First-principles data

At the DFT-r2SCAN level, Hf2ReOs [Fm-3m] shows a mass density of 17.72 g/cc, an energy relative to competing phases of 8 meV atom⁻¹, an atomisation energy per atom of 7.66 eV/atom and an electronic density of states at the Fermi level N(E_F) of 0.77 per eV per atom.
At the diode avalanche simulation with ionisation coefficients from HSE06-matched PBE bands and PBE phonons level, 0.97 µm of Ga3InP4, doped to 1e16 cm⁻³ shows a voltage at breakdown of 52.0 V.
At the DD-RSH-CAM with spin-orbit coupling level, Ag2CdIn2S5 [P21] shows a calculated VBM–CBM gap of 2.09 eV.
At the r2SCAN+rVV10 level, CaAlGeH [P3m1] shows a formation energy of -0.56 eV/atom.
According to DFT-r2SCAN, lead fluosilicate [R-3] has a volume of 12.0 Å^3/atom.
At the DFT-HSE06 level, CdUO4 [Cmmm] shows a calculated VBM–CBM gap of 3.87 eV.
According to PBEsol, Si: silicon with 4 C added, structure 6753c7 has an energy relative to the starting structure of -3.35 eV.
According to r2SCAN+rVV10, InZrF7 [P21] has an electron effective mass m* of 0.97 m_e.